Simulation summary

Crystal & System & Theory & Remark & Result \\
\hline
the reaction Ru(C2H5)Cp(CO)2* → Ru(C2H4)Cp(CO)2* + H* on Ru(10-15) precovered with 4.1 C2H5 per nm² & 1.69 nm² cell & harmonic transition-state theory on RPBE//rev-vdW-DF2 & any barrier to entering the layer is left out; may be too fast, as any rise to the separated fragments isn't counted & base-10 logarithm of the reaction probability per incident gas molecule at 300 °C, if not blocked by the layer -26.0 \\
surface reaction N$_2$H$_4$(ads) → 2 NH$_2$(ads) on Mo(321) with 1.8 preadsorbed acetylacetonate ligands per nm² & 1.67 nm² cell, acac: acetylacetonate & harmonic transition-state theory on optB88-vdW//rev-vdW-DF2 & the same calculation in rev-vdW-DF2 missed its lab check on clean surfaces' barriers; the layer has a lower arrangement that the search missed; any barrier to entering the layer is left out & base-10 logarithm of the reaction probability per incident gas molecule at 300 °C, if not blocked by the layer 0.0 \\
reaction Rh(CH2CHCHCH2)(Cp)* → Rh(cyclo[CCHCHCHCH])(CH2CHCHCH2)* + H* on Rh(100) & - & harmonic transition-state theory on r2SCAN+rVV10//rev-vdW-DF2 & the same calculation in rev-vdW-DF2 missed its lab check on barriers; it probably has a faster way to split & log10 of the reactive uptake coefficient per gas-surface collision at T = 300 °C 0.0 \\
reaction Ir(cod)(Cp)* → Ir(Cp)* + cod* on Ir(211) precovered with 5.5 H per nm² & 1.82 nm² cell, cod: 1,5-cyclooctadiene & harmonic transition-state theory on optB88-vdW//rev-vdW-DF2 & the same calculation in rev-vdW-DF2 missed its lab check on clean surfaces' barriers; the barrier may be far too high, as the path may not begin at the reactant's lowest pose; DFT didn't follow the whole path; may be too fast, as any rise to the separated fragments isn't counted & base-10 logarithm of the reaction probability per incident gas molecule at 300 °C, if not blocked by the layer 0.0 \\